Crystal; Space group; Functional; Formation energy per atom [eV/atom]
Be2SnPbSb4; I-4; PET-OMAD-S (machine-learned potential); 0.09